DFT results

Crystal; Symmetry; Case; Functional; Remark; Result
4H-SiC; P6_3mc, No. 186; Sc_Si–C_i center, 4H polytype, charge -2, spin 1/2, on the quasi-cubic site of Si, about Cs symmetry, nucleus: C with 1 C at 1.39 Å, 2 Si at 1.73 to 1.86 Å and 1 Sc at 2.11 Å, part of the defect and with the most spin, mean of 2 alike; r²SCAN on HSE06 geometries; in a test radical the isotropic part was over 25% off the all-electron value; "isotropic ¹³C hyperfine coupling constant 26.7 MHz; dipolar part of the ¹³C hyperfine interaction, (A∥ − A_iso)/2 25.0 MHz"
the reaction SiH2I2* → SiHI2* + H* on Si-terminated CoSi2(111) precovered with 0.7 iPr-dad per nm²; -; 1.49 nm² cell, iPr-dad: 1,4-diisopropyl-1,4-diazabutadiene; r²SCAN+rVV10//rev-vdW-DF2; "the same calculation in rev-vdW-DF2 missed its lab check on clean surfaces' barriers; the saddle is mainly another motion than the bond's breaking"; "activation energy (E_a) relative to the adsorbed reactant state 0.27 eV; transition-state energy relative to the separately adsorbed products 1.88 eV; apparent activation energy relative to the gas-phase reactant -0.38 eV"
amorphous HfO2/amorphous InGaZnO4 heterostructure; -; "In atom (bonded to 5 O at 2.03 to 2.26 Å; 3.2 Å from the defect's centre; 0.2 Å into the amorphous InGaZnO4 from the interface) at an O vacancy (charge +2; 1.9 Å into the amorphous HfO2 from the interface) in a stack"; PBEsol ΔSCF on HSE06 geometries; "atoms' shifts narrowly missed their lab check; one small model of the interface; includes a wider rearrangement of the stack; atoms move off their sites; the defect has rebonded away from its first site"; "In 3d core-level shift with respect to the mean binding energy in the interior of a-InGaZnO4 without the defect 0.30 eV; initial-state In 3d CLS vs. the mean line of the defect-free a-InGaZnO4 interior 0.33 eV; core-hole screening part of the indium 3d XPS peak shift from the mean position inside the defect-free amorphous InGaZnO4 layer -0.03 eV"
diamond cubic Si; Fd-3m, No. 227; Sn_Si–Cr_i center, charge +1, spin 5/2, about C2v symmetry, nucleus: Si with 4 Si at 2.33 to 2.42 Å and 1 Cr at 2.48 Å, 2.48 Å from the atom with the most spin, mean of 2 alike; HSE06; -; "local spin population from Voronoi analysis 0.091 electrons; atomic s spin population ρ_s (PAW sphere) -0.004 electrons; atomic p spin population ρ_p (PAW sphere) 0.017 electrons; integrated d spin density inside the atomic PAW sphere 0.009 electrons"
out-diffusion of F at the ferromagnetically ordered Co(0001) surface; -; 2.1 F/nm², most stable site at 2.15–4.3 Å depth → most stable site at depth ≤ 2.15 Å; rev-vdW-DF2; "not checked against measurements; a lower route may have been missed"; kinetic prefactor (300 °C) 6.1e+12 s⁻¹
α-Ga2O3 (R-3c) doped with Ce on 3.12% of the Ga sites (1.3×10²¹ cm⁻³); -; periodic charge-neutral doping, pristine r2SCAN lattice constants, SOC not included; TASK on r²SCAN geometries; "not checked against measurements; dopant states pin the Fermi level, so the carrier count is an estimate"; "mean energy of the second-lowest majority-spin Ce f level in the conduction band (above the valence band edge) 6.18 eV; bottom of the second-lowest majority-spin Ce f level in the conduction band (above the valence band edge) 6.01 eV; top of the second-lowest majority-spin Ce f level in the conduction band (above the valence band edge) 6.33 eV; filling of the second-lowest majority-spin Ce f level in the conduction band 0.0 %; share on Ce of the second-lowest majority-spin Ce f level in the conduction band 95 %"
reaction 1/7 Mo5Si3(s) + SiH4(g) → 5/7 MoSi2(s) + 2 H2(g); -; -; r²SCAN+rVV10//rev-vdW-DF2; not checked against measurements; "electronic energy of reaction -0.77 eV; Gibbs free energy of reaction at 200 °C and 1 bar partial pressure of each gas -1.25 eV; Gibbs free energy of reaction at 300 °C and 1 bar partial pressure of each gas -1.34 eV; Gibbs free energy of reaction at 400 °C and 1 bar partial pressure of each gas -1.44 eV"
clean Ni(111) surface; -; band of the antisymmetric Mo-O stretch of O bonded to Mo and Ni (one mode per cell) at the reacting site after the step MoO2Cl2 → MoO2Cl* + Cl*, 0.8 nm² surface cell; r²SCAN+rVV10; the product may have lower forms; "average interatomic distance in the bonds that stretch 1.756 angstrom; bond-parallel Cartesian force constant k_∥ between the two bonded atoms 32.6 eV/Å²"
Si2H6* → SiH3SiH2* + H* on Rh(111) precovered with 1.3 hfac nm⁻²; -; 1.57 nm² cell, hfac: hexafluoroacetylacetonate; harmonic transition-state theory on rev-vdW-DF2; "this method missed its lab check on clean surfaces' barriers; it may split as it lands; no saddle was found on the path; further bonds break past the saddle"; "log10 k_fwd (s⁻¹) at 200 °C 12.9; log10 k_fwd (s⁻¹) at 300 °C 13.0; log10 k_fwd (s⁻¹) at 400 °C 13.1"
gaseous In(C4H10NO)(Me)2 (C4H10NO has SMILES CNCCC[O-]); -; from the crystal with space group P21, 2 formula units per primitive cell, hypothetical packing copied from the Ga analogue; rev-vdW-DF2; -; lowest harmonic frequency 29 1/cm
reaction Ru(EtCp)2* → Ru(cyclo[C(CH2CH3)CCHCHCH])(EtCp)* + H* on Ru(10-15) precovered with 5.9 CO per nm²; -; supercell area of 1.69 nm²; rev-vdW-DF2; "this method missed its lab check on clean surfaces' barriers; the barrier may be too low, as DFT didn't follow the whole path; any barrier to entering the layer is left out"; apparent activation energy relative to the gas-phase reactant -2.75 eV
first transition state in the aqueous cleavage of the Ti-O bond of TiF3-OSi(OH)3 (a cluster model of a silicate of Ti) by HCl; -; "3 further explicit waters, etchant at 1 mol/L, its parts already together, a path on which the metal first binds the new group; at this point: Ti-Cl forms"; ωB97M-V/SMD//B3LYP-D4; -; "Wiberg bond index of the Ti–O bond to the leaving group 0.93; IAO partial charge of the central Ti 1.64 e; leaving O atom charge (IAO) -0.88 e; Wiberg bond index of the forming Ti–Cl bond 0.07"
cleavage of adsorbed NiCl2 to adsorbed NiCl plus adsorbed Cl on Ni-terminated δ-Ni2Si(100) (b < a < c) precovered to 22.9 Ni per nm²; -; supercell area of 1.05 nm²; r²SCAN+rVV10//rev-vdW-DF2; "the same calculation in rev-vdW-DF2 missed its lab check on clean surfaces' barriers; a bond is so stretched that an adsorbate may be little more than its pieces; may include the slab's own magnetism; an adsorbed state may be short-lived; it may split as it lands; no saddle was found on the path"; barrier along the proposed path, relative to the adsorbed reactant 0.00 eV
regular Si-Si bond + 2 Cl, SiO2/Si(001) interface, model 2; -; Si side of interface 1, d = 1.9 Å; r2SCAN; "one site in one model; its depth differs with its charge; not checked against measurements"; "E_b relative to 2 free Cl atoms (positive if bound), at fixed charge q = 0 4.44 eV; binding energy relative to 2 free Cl atoms (positive if bound), Fermi level at the VBM of Si 4.44 eV; binding energy relative to 2 atomic Cl (positive if bound), Fermi level at the center of the Si bandgap 4.44 eV; binding energy relative to 2 free Cl atoms (positive if bound), Fermi level at the CBM of Si 4.44 eV"
CaMgSi2O6 glass; -; one H2 molecule, at one cell's bottleneck, in a ring of 2 Ca, 1 Mg, 4 Si and 7 O atoms, centred 1.47 Å from the nearest atom of the undisturbed glass, closest contact H to O 1.75 Å; transition-state theory on r²SCAN+rVV10; "not checked against measurements; a learned potential made the glass; bonds of the glass change; uncertain by an order of magnitude or more; a real film may be far more permeable"; "decadic logarithm of the gas permeability coefficient in mol·m⁻¹·s⁻¹·Pa⁻¹ for that cell at infinite dilution and 25 °C -31.9; decadic logarithm of the gas permeability coefficient in mol·m⁻¹·s⁻¹·Pa⁻¹ for that cell at infinite dilution and 200 °C -25.2; decadic logarithm of the gas permeability coefficient in mol·m⁻¹·s⁻¹·Pa⁻¹ for that cell at infinite dilution and 400 °C -21.8; decadic logarithm of the gas permeability coefficient in mol·m⁻¹·s⁻¹·Pa⁻¹ for that cell at infinite dilution and 900 °C -18.3"
Zn interstitial near the amorphous HfO2/amorphous InGaZn4O7 interface; -; 1.0 Å into the amorphous InGaZn4O7 from interface 2, bonded to 4 O at charge +2; HSE06; "one site in one model; shallow levels aren't counted; includes a wider rearrangement of the stack; the defect moves or rebonds away from this site"; lowest-formation-energy charge state across the whole amorphous InGaZn4O7 band gap 2 e
AlTa2C; P6_3/mmc, No. 194; Cl diffusing interstitially, fastest diffusion direction, in the (001) plane, p(HCl) = p(H2) = 1 bar, assuming a dilute solution and no compound formation; r²SCAN + harmonic transition-state theory; not checked against measurements; "base-10 logarithm of the permeability in atoms per meter per second at 100 °C -57.8; base-10 logarithm of the permeability in atoms per meter per second at 400 °C -24.4; base-10 logarithm of the permeability in atoms per meter per second at 800 °C -8.8"
a-In-Ga-O (cation ratio In:Ga = 1:2); -; "O atom (bonded to 1 In and 2 Ga; 3.84 Å from the defect) at an O vacancy holding one H (charge +1; as H on metal; the missing O was bonded to 1 In and 2 Ga; nearest metals Ga at 1.8 Å, Ga at 1.9 Å, In at 2.1 Å, Ga at 3.0 Å and Ga at 3.3 Å)"; HSE06 on r²SCAN geometries; "such values missed their lab check; a learned potential made the glass"; C_Q (e²qQ/h) of ¹⁷O 5.56 MHz
a-In-Zn-O (cation ratio In:Zn = 1:5); -; "O atom (of a hydroxyl; neighbours Zn at 1.94 Å (which has 4 O), In at 2.02 Å (4 O); H at 1.025 Å; 1.02 Å from the defect) at an O vacancy holding two H (charge +2; as one H on metal and a hydroxyl; the missing O was bonded to 2 In and 2 Zn; nearest metals Zn at 1.9 Å, Zn at 1.9 Å, In at 2.6 Å, In at 2.9 Å and Zn at 3.3 Å)"; HSE06 ΔSCF on r²SCAN geometries; "a learned potential made the glass; without the cell's charged background, about 0.2 eV higher per unit of positive charge"; O 1s core-level binding energy shift relative to the O average in the defect-free film 0.89 eV
Si2CN4; Aea2, No. 41; Pd_Si center; HSE06; -; "zero-phonon line for hole capture in charge state -2 3.02 eV; d_FC (hole capture, initial charge state -2) 0.72 eV; mean phonon energy ħω for hole capture at q = -2 96 meV; classical energy barrier for hole capture by multiphonon emission at charge -2 1.84 eV; emission maximum assuming radiative hole capture by a center of charge -2 2.30 eV; luminescence band width at 300 K for capture of a hole by the defect with charge -2 0.64 eV"
Ta4N3; I4/mmm, No. 139; Pd_i center, vacancy-ordered rock-salt structure; RPBE on r²SCAN geometries; not checked against measurements; dissolution energy of Pd, referenced to bulk Pd 4.56 eV
a-In-Ga-O (In:Ga = 1:1) containing an F_i defect; -; mean across sites; DD-PBE0; "a learned potential made the glass; not checked against measurements; a lower hop is often missed; one hop doesn't show how mobile it is"; lowest energy barrier for one F jump between sites at charge state -1 1.01 eV
SiH3SiH2SiH2 adsorbed on the Co/Si-terminated (100) surface of CoSi precovered with 3.2 Me-amd per nm²; -; 1.56 nm² cell, Me-amd: N,N'-dimethylacetamidinate; rev-vdW-DF2; "this method missed its lab check on clean surfaces; an adsorbate has partly split; an adsorbed state may be short-lived; the layer has a lower arrangement that the search missed; the clean surface was searched harder than the layer; the clean surface's cell may differ in width"; adsorption energy relative to that on the clean surface (positive = destabilized) 2.73 eV
underdense amorphous InGaZnO4 of density 5.24 g/cm³; -; "O atom (bonded to 1 In, 1 Ga and 1 Zn; 3.32 Å from the defect) at an O vacancy with one H 2.5 Å away (charge -1; as H on metal; the missing O was bonded to 2 In and 2 Zn; the metals nearest to the vacant site are In at 1.7 Å, Zn at 1.8 Å, In at 2.1 Å, Zn at 2.3 Å and Ga at 3.4 Å)"; r2SCAN; "not checked against measurements; a learned potential made the glass; it may ionize in a larger cell; metals trap two of the electrons, and in HSE06 such forms are almost never as stable as charge +1; without the cell's charged background, about 0.2 eV higher per unit of positive charge; with the core hole its sign may differ"; "initial-state chemical shift of the O 1s binding energy from its mean in the defect-free film -0.68 eV; O 1s BE shift (initial state only, same atom, defective minus pristine) -0.17 eV"
a-Ga-Zn-O (cation ratio Ga:Zn = 5:1); -; "O atom (bonded to 3 Ga; 3.58 Å from the defect) at interstitial H (charge +1; as a hydroxyl; nearest metals Ga at 2.5 Å, Ga at 2.6 Å, Ga at 3.1 Å, Ga at 3.4 Å and Ga at 3.5 Å)"; r2SCAN; "such values missed their lab check; a learned potential made the glass"; "C_Q (e²qQ/h) of ¹⁷O 3.59 MHz; asymmetry parameter η of the electric field gradient tensor 0.47"
wurtzite ZnO; P63mc; Ag on Zn's site next to Sn on Zn's site, charge +1; r2SCAN; -; "q_Bader(O) for one atom 1.5 Å from the defect center -1.26 e; q_Bader(O) for one atom 1.6 Å from the defect center -1.26 e; q_Bader(Zn) for one atom 2.8 Å from the defect center 1.27 e; q_Bader(O) averaged over 2 atoms 2.9 Å from the defect center -1.28 e; q_Bader(Zn) for one atom 2.9 Å from the defect center 1.27 e; q_Bader(O) averaged over 2 atoms 3.3 Å from the defect center -1.23 e"
monoclinic ZrO2; P21/c; As on Zr's site, net spin 1 μB at charge 0 and 0 μB at charge -1; HSE06; "one charge is never the lowest (negative U); such values missed their lab check"; emission linewidth at 0 K for electron capture by the 0 charge state 0.62 eV
pristine (0001) facet of β-phase Si3N4; -; "C atom (bonded to 3 H and C; 2.0 Å above the adsorbate-free surface's top heavy atom; one of 7 alike) of intact adsorbed Ti(OiPr)4, coverage 0.67 × 10¹⁴ cm⁻²"; r²SCAN ΔSCF on r²SCAN+rVV10 geometries; "its lab check passed, but had no case like this; the surface is metastable, as it has a lower form"; C 1s core ionization energy (relative to the vacuum level of the surface with no adsorbate, calibrated using one experimental peak) 290.52 eV
monolayer ZrS2 on a polar monolayer of α-In2Se3-type In2Te3; -; 2×2 on √3×√3 cells, rotated by 30°, the polar layer strained to fit, the polar layer's dipole away from ZrS2, which lies on its sixfold side; rev-vdW-DF2 with spin-orbit coupling; "not checked against measurements; rough, as the gap is nearly or fully closed"; "VBM w.r.t. upper vacuum, at Γ (folded supercell zone) -5.575 eV; projected weight of the highest-energy valence band state on layer 1 from the bottom 74 %; projected weight of the highest-energy valence band state on layer 2 from the bottom 26 %; CBM at Γ of the folded supercell Brillouin zone, referenced to the top vacuum level -5.533 eV; fraction of the CBM probability density in layer 1 from the bottom 2 %; fraction of the CBM probability density in layer 2 from the bottom 98 %"
TMS-silylated amorphous SiO2 with 2.1 O-SiMe3 and 2.1 OH per nm²; -; "C atom (in C2H4O; bonded to 3 H and C) of reacted MeCHO (turned into C3H7O (with CH3 from the slab, on Si)), coverage 0.69 × 10¹⁴ cm⁻²"; r²SCAN+rVV10; "one small patch, and a learned potential made the glass; the surface is metastable, as it has a lower form; other products may be lower"; "C–H bond length 1.09 angstrom; C–C bond length 1.52 angstrom; Δz above the uppermost heavy atom of the adsorbate-free surface 1.9 angstrom"
monoclinic HfO2; P21/c; Sr on Hf's site next to interstitial Cu, charge +2, spin 1/2, about C1 symmetry, nucleus: Hf with 7 O at 2.01 to 2.45 Å, 2.04 Å from the atom with the most spin; r²SCAN on HSE06 geometries; the isotropic part lacks core polarization; "isotropic hyperfine coupling constant of ¹⁷⁷Hf -20.6 MHz; axial part (A∥ − A_iso)/2 of the ¹⁷⁷Hf hyperfine tensor -0.87 MHz"
amorphous Si4O5N2; -; reaction Si-N + H2 → Si-H + H-N of one molecule with one Si-N bond, at one 1.71 Å bond picked as typical, with the attacked Si bonded to 1 O and 3 N, and the leaving N to 3 Si at angles of 113° and 119° to the bond; r²SCAN+rVV10; "not checked against measurements; a learned potential made the glass"; energy of the unreacted molecule adjacent to the bond vs. the isolated molecule and guest-free glass -0.07 eV